Calculated properties

Crystal  Symmetry  Case  Functional  Remark  Result
OH/NH-terminated β-Si3N4(0001) (6.0/6.0 per nm²) after swapping 0.7 OH per nm² for F  -  1.50 nm² surface cell  r2SCAN+rVV10  the starting surface has a lower form  q_F from Bader charge analysis, averaged over added F with 1 Si in the first coordination shell -0.88 e; mean F-Si bond length for added F bonded to 1 Si 1.597 Å
clean TiN(100)  -  F atom (bonded to Ti of the surface) of reacted hexafluorobutadiene (split into C4F5 (on Ti) and F (on Ti)), 0.86 nm⁻² coverage  PBEsol ΔSCF on r2SCAN+rVV10 geometries  its lab check passed, but had no case like this; other products may be lower  F 1s binding energy (referenced to the Fermi level, calibrated to one measured line) 683.87 eV
Ga2O3 with an amorphous structure  -  O atom (neighbours Ga at 1.84 Å (which has 4 O), Ga at 1.85 Å (4 O), Ga at 2.09 Å (4 O); 2.84 Å from the defect) at an O vacancy holding one H (charge 0; as H on metal; the missing O was bonded to 3 Ga; nearest metals Ga at 1.8 Å, Ga at 1.8 Å, Ga at 2.5 Å, Ga at 3.1 Å and Ga at 3.4 Å)  HSE06 on r2SCAN geometries  a learned potential made the glass; this form is never the stable one in HSE06  spin-up minus spin-down s-electron count in the atomic PAW sphere 0.011 electrons; p spin population ρp inside the atom's PAW sphere 0.050 electrons
gas-phase ion-pair formation e⁻ + GeMe3(NMe2) → GeMe3⁺ + NMe2⁻ + e⁻  -  -  r2SCAN-D4//ωB97X-D3(BJ)  not checked against measurements  0 K thermochemical limit for the reaction 8.90 eV
Ir(111) surface with a 1/4 ML (2×2) oxygen overlayer in fcc hollow sites  -  Si atom (in CH3Cl2Si; bonded to C and 2 Cl, and to O of the surface) of reacted SiMeCl3 (split into CH3Cl2Si (on Ir and O) and Cl (on Ir)), 0.98 nm⁻² coverage  r2SCAN on r2SCAN+rVV10 geometries  other products may be lower  ground-state Bader charge of Si 2.92 e; Bader charge on core-ionised Si, counting the hole's positive charge 2.42 e; Bader electron gain ΔN of the adsorbate in response to core ionization (overestimates the transferred charge) 0.63
gallium zinc oxide (amorphous, 1 Ga per 5 Zn)  -  O atom (bonded to 1 Ga and 3 Zn at 1.87 to 2.03 Å), defect-free, melt-quenched sample 1  LAK on r2SCAN geometries  such values missed their lab check; a learned potential made the glass; the sign means little, as η is near 1  C_Q(¹⁷O) -2.43 MHz
H interstitial at the Σ3 (111)[1-10] symmetric tilt grain boundary in CsCl-type NiAl  -  A = 0.57 nm² per solute  r2SCAN  not checked against measurements  E_seg at the most stable site, relative to a bulk NiAl interstitial site (negative = bound) -0.66 eV
first transition state in the aqueous cleavage of the Ge-O bond of GeCl(OH)2-OGeH3 (a cluster model of GeO2) by acid hydrolysis with H3O⁺  -  3 further explicit waters, etchant at 1 mol/L, associative path; at this point: Ge-O forms and H transfer  B3LYP-D4/C-PCM  -  Ge–O(leaving group) distance 1.841 Å; abs(ν_imag) 485 cm-1; d(Ge–O) of the forming bond 2.282 Å; forming bond–leaving group bond angle 175 °
amorphous In-Ga-Zn oxide (In:Ga:Zn = 3:1:2)  -  O atom (of a hydroxyl; neighbours In at 2.14 Å (which has 6 O), In at 2.31 Å (6 O), In at 2.46 Å (6 O); H at 0.977 Å; 0.98 Å from the defect) at interstitial H (charge +1; as a hydroxyl; nearest metals In at 2.6 Å, In at 2.7 Å, In at 2.8 Å, Ga at 2.8 Å and In at 2.9 Å)  HSE06 ΔSCF on r2SCAN geometries  a learned potential made the glass; without the cell's charged background, about 0.2 eV higher per unit of positive charge  O 1s core-level binding energy shift relative to the O average in the defect-free film 1.39 eV
gas-phase reaction MoO(NH2)4 → MoO(NH2)3 + NH2  -  -  ωB97M-V//PBE0-D3(BJ)  not checked against measurements  BDE at 298 K 197.4 kJ mol⁻¹; free energy change ΔG for the reaction at 298 K, 1 bar 142 kJ mol⁻¹; free energy change ΔG for the reaction at 500 K, 1 bar 104 kJ mol⁻¹; free energy change ΔG for the reaction at 700 K, 1 bar 67 kJ mol⁻¹
bare MgO(100)  -  C atom (bonded to H and 2 O, and to O of the surface) of intact adsorbed HCOOH, coverage 0.71 per nm²  r2SCAN on r2SCAN+rVV10 geometries  at best metastable, as a reacted form is lower  ground-state Bader charge of C 1.55 e; Bader charge on core-ionised C, counting the hole's positive charge 0.43 e; Bader electron gain ΔN of the adsorbate in response to core ionization (overestimates the transferred charge) 0.56
AlFI* dissociation to AlI* + F* on the IrAl(110) surface exposing both Al and Ir  -  -  optB88-vdW//rev-vdW-DF2  this method puts whole depositions too far uphill  ΔE_rxn (species adsorbed separately) 0.79 eV
Ru(0001): cyclo[CH(CH2CH3)CH2CH2CH2CH2]* → cyclo[C(CH2CH3)CH2CH2CH2CH2]* + H*  -  -  RPBE//rev-vdW-DF2  -  Ea,app (from the gas-phase reactant) 1.83 eV
dissociative electron attachment to gas-phase AsH2(NCO) yielding H⁻ and AsH(NCO)  -  -  PBE0-D3(BJ)//ωB97X-D3(BJ)  not checked against measurements  0 K thermochemical limit for the reaction 2.24 eV
exchange reaction GeCl4(g) + Si2H6(g) → GeHCl3(g) + SiH3SiH2Cl(g)  -  -  ωB97M-V//ωB97X-D3(BJ)  -  Eckart tunneling correction factor for the highest transition state at 100 °C 1.1; Eckart tunneling correction factor for the highest transition state at 200 °C 1; Eckart tunneling correction factor for the highest transition state at 300 °C 1; Eckart tunneling correction factor for the highest transition state at 400 °C 1
wurtzite GaN with Y on 16.7% of the cation sites  -  (0001) film at -3% biaxial strain, one quasi-random Ga40Y8N48 cell, single domain  LDA  not checked against measurements  piezoelectric modulus e33 0.71 C/m²; piezoelectric modulus e31 -0.75 C/m²; piezoelectric modulus e15 -0.60 C/m²; substrate-clamped piezoelectric coefficient (e31,f) -1.02 C/m²
non-crystalline In–Ga–Zn oxide with [In]:[Ga]:[Zn] = 2:3:1  -  Ga atom (neighbours O at 1.79, 1.87 and 1.87 Å; H at 1.60 Å; nearest metal In at 3.04 Å; 1.6 Å from the defect) at an O vacancy holding one H (charge +1; as H on metal; the missing O was bonded to 2 In and 1 Ga; nearest metals Ga at 1.7 Å, In at 2.1 Å, In at 3.3 Å, In at 3.5 Å and Ga at 3.6 Å)  HSE06 ΔSCF on r2SCAN geometries  not checked against measurements; a learned potential made the glass; without the cell's charged background, about 0.2 eV higher per unit of positive charge  Ga 2p core-level binding energy shift relative to the Ga average in the defect-free film 0.22 eV
zirconium(IV) carbide  Fm-3m  brittle cleavage parallel to the (111) crystallographic plane, fracture surfaces ending in Zr and C layers respectively, originally 1.36 Å apart  r2SCAN  -  number of broken bonds per unit area 31.2 per nm²; longitudinal elastic constant normal to the plane 448 GPa
LiPdIn2  Fm-3m  -  r2SCAN  not checked against measurements  ρ₀ × λ, isotropic constant electron mean free path 12.1 ×10⁻¹⁶ Ω m²
wurtzite gallium mononitride  -  Ga on the N site (GaN), charge -1, spin 1/2, about Cs symmetry, nucleus: Ga with 4 N at 1.92 to 1.96 Å, 4.99 Å from the atom with the most spin, mean of 2 alike  HSE06  -  nuclear quadrupole coupling constant (NQCC) of gallium-69 5.93 MHz; asymmetry parameter η 0.33; atomic spin population (Voronoi partitioning) 0.006 electrons; site-projected net spin of s character (PAW sphere) 0.002 electrons; p contribution to the site's PAW-sphere spin magnetisation 0.003 electrons; d contribution to the site's PAW-sphere spin magnetisation 0.002 electrons
an isolated pair of neutral Ca and In atoms  -  lowest electronic state found, relative to the separate atoms  scalar-relativistic r2SCAN  not checked against measurements  interaction energy ΔE_int at 2 Å 3.774 eV; interaction energy ΔE_int at 2.2 Å 1.456 eV; interaction energy ΔE_int at 2.4 Å 0.237 eV; interaction energy ΔE_int at 2.6 Å -0.338 eV; interaction energy ΔE_int at 2.8 Å -0.546 eV
C–Tc pair (neutral atoms, isolated)  -  lowest electronic state found, classical scattering, repulsive part of the potential, vs. center-of-mass energy  scalar-relativistic ωB97M-V  not checked against measurements  diffusion cross-section Q⁽¹⁾ at E = 100 eV 2.34 Å²; diffusion cross-section Q⁽¹⁾ at E = 300 eV 1.43 Å²; diffusion cross-section Q⁽¹⁾ at E = 1000 eV 0.681 Å²; diffusion cross-section Q⁽¹⁾ at E = 3000 eV 0.299 Å²
O at the coincidence interface of Ir(111) with O-terminated α-quartz SiO2(0001)  -  interfacial solute density of one atom per 0.83 nm², 13:4 surface cells in coincidence at 13.9°, SiO2 side strained by -0.4% and -0.4%  r2SCAN  not checked against measurements; an idealized interface, with no sites tried inside the SiO2; the partner has distorted; the fracture surfaces are metastable; the bare oxygen-rich face may have a lower form  ΔE_seg (free surface) for a solute moving from a bulk Ir substitutional site onto the Ir fracture surface, negative if bound -3.73 eV
Re single atom on freestanding 1H-MoS2 (monolayer) with a 21.8° tilt grain boundary of 5-7 dislocation cores and Mo-Mo bonds  -  -  rev-vdW-DF2 on r2SCAN+rVV10 geometries  the same calculation in r2SCAN+rVV10 missed its lab check; the saddle is unconfirmed; a second code binds it more weakly  transition-state energy relative to the isolated atom, for passage through the sheet -5.55 eV
a-HfO2 (6.7 OH/nm²)  -  reaction [C4H10O3P]* + Ru(tmm)(CO)3 → [C4H10O3P]Ru(tmm)(CO)2* + CO (Ru(tmm)(CO)3 = tricarbonyl(trimethylenemethane)ruthenium) at a full inhibitor layer of butylphosphonic acid (bound by BuPO3H2 + OH* → PC4H10O3* + H2O; 3.3 per nm²), less one molecule per cell,, 1.19 nm² supercell  r2SCAN+rVV10  an unconfirmed saddle; one patch of a glass that a learned potential made  length of the reacting Ru–O bond in the transition-state structure 2.68 Å; length of the reacting Ru–C bond in the transition-state structure 2.77 Å
Sc,V-codoped polar orthorhombic ZrO2 (Pca2₁) with 9.38% Sc and 9.38% V on the cation sites  -  fully relaxed (zero stress), one Zr26Sc3V3O64 SQS realization, single ferroelectric domain, Voigt axes 1 ∥ long lattice vector and 3 ∥ P counted from fluorite  r2SCAN+rVV10  functionals disagree widely  clamped-ion piezoelectric coefficient e33 0.58 C/m²; internal-relaxation part of the piezoelectric stress coefficient e33 -1.47 C/m²
non-crystalline In–Ga–Zn oxide with [In]:[Ga]:[Zn] = 2:1:1  -  In atom (with a share of the trapped electrons; neighbours O at 2.09, 2.12, 2.19 and 2.53 Å; nearest metal In at 2.93 Å; 4.32 Å from the defect) at interstitial H (charge -1; as a hydroxyl; nearest metals Ga at 2.5 Å, Ga at 2.6 Å, In at 2.7 Å, In at 2.7 Å and In at 2.8 Å)  LAK on r2SCAN geometries  such values missed their lab check, which had only other elements; a learned potential made the glass; metals trap two of the electrons, and in HSE06 such forms are almost never as stable as charge +1; includes a lasting rearrangement of the glass  C_Q(¹¹⁵In) -238 MHz; electric field gradient asymmetry parameter 0.60
amorphous In-Ga-Zn oxide (In:Ga:Zn = 4:2:3)  -  O atom (bonded to 3 In and 1 Ga at 2.01 to 2.36 Å), defect-free, quenched sample 4  r2SCAN with semicore states  such values missed their lab check; a learned potential made the glass  C_Q(¹⁷O) 3.13 MHz
clean (010) face of orthorhombic NiSi (Pnma, shortest axis b)  -  surface Si atom (bonded to 4 Ni and Si, and to F of the adsorbate; 0.1 Å above the adsorbate-free surface's top heavy atom) beside reacted SiMe3F (split into C3H9Si (on Si) and F (on Si)), 0.89 nm⁻² coverage  PBEsol ΔSCF on r2SCAN+rVV10 geometries  its lab check passed, but had no case like this; the thin slab distorts; the surface is metastable, as it has a lower form; other products may be lower  Si 2p3/2 binding energy (referenced to the Fermi level, calibrated to one measured line) 100.20 eV; Si 2p3/2 chemical shift referenced to the substrate's own Si 2p3/2 line 0.44 eV
a-SiO2 (4.1 OH/nm²)  -  Cl atom (in Cl2HOSi; bonded to Si; one of 2 alike) of the adsorbed product of the step O-SiCl3* + H2O → O-SiCl2(OH)* + HCl (earlier: SiCl4 binds at O-H and loses Cl as HCl), 0.69 nm⁻² coverage  HSE06 ΔSCF on r2SCAN+rVV10 geometries  not checked against measurements; one small patch, and a learned potential made the glass; the surface is metastable, as it has a lower form; the product may have lower forms  Cl 2p3/2 BE shift (reference: Cl attached to Si in SiCl4 vapor) -0.78 eV
amorphous InGaZnO4 (cooled at 270 K/ps)  -  O atom (bonded to 2 In and 2 Ga; 3.20 Å from the defect) at interstitial H (charge -1; as H on metal; nearest metals In at 1.8 Å, In at 2.8 Å, Zn at 3.1 Å, Ga at 3.1 Å and Zn at 3.3 Å)  r2SCAN  such values missed their lab check; a learned potential made the glass; usually not the lowest form at this charge  C_Q(¹⁷O) 3.25 MHz; electric field gradient asymmetry parameter 0.87
GeSi3  P-4m2  substitutional O on the Ge site (OGe), chemically ordered alloy  r2SCAN with HSE06 band edges  this method missed its lab check  highest stable charge state 0.00 e; lowest stable defect charge state -1 e